strained cells' levels (r²SCAN, without spin-orbit coupling) gives Sr4Sb2Te (space group I-42d) (temperature: 300, bands: hse06, carriers: electrons, doping: 19) an electron deformation potential of 2.2 eV.

strained cells' levels (r²SCAN, without spin-orbit coupling) gives Li6SnGeSb6Te14 (space group R3) (temperature: 600, bands: hse06, carriers: electrons, doping: 19) an electron deformation potential of 1.8 eV.

strained cells' levels (r²SCAN, without spin-orbit coupling) gives PbCu2O2 (space group C2/c) (temperature: 600, bands: hse06, carriers: electrons, doping: 19) an electron deformation potential of 1.9 eV.

strained cells' levels (r²SCAN, without spin-orbit coupling) gives CaMg4SnBi2 (space group Amm2) an electron deformation potential of 1.6 eV.

strained cells' levels (r²SCAN, without spin-orbit coupling) predicts that Pb3Cd2O8 (space group P63mc) (temperature: 900, bands: hse06, carriers: electrons, doping: 19) has an electron deformation potential of 3.8 eV.

strained cells' levels (r²SCAN, without spin-orbit coupling) predicts that chalcopyrite ZnSiSb2 (temperature: 300, bands: hse06, carriers: electrons, doping: 19) has an electron deformation potential of 3.4 eV.

strained cells' levels (r²SCAN, without spin-orbit coupling) gives Zn2Mo3O8 (space group P63mc) an electron deformation potential of 0.8 eV.

strained cells' levels (r²SCAN, without spin-orbit coupling) predicts that ordered Cd0.25Zn0.75Sb2 (space group P21) (temperature: 600, bands: hse06, carriers: electrons, doping: 19) has an electron deformation potential of 1.6 eV.